Calculated properties

r²SCAN predicts that O-deficient site (V_O) with added H close to the a-SiO2/a-InGaZnO4 interface (at a depth of 0.3 Å in amorphous SiO2 from interface 1) (remark: one site in one model; a nearby site is lower; a lower state of another sort isn't counted; not checked against measurements) has a dissociation energy for release of a free H atom, EF = E_CBM of a-InGaZnO4 of 3.48 eV.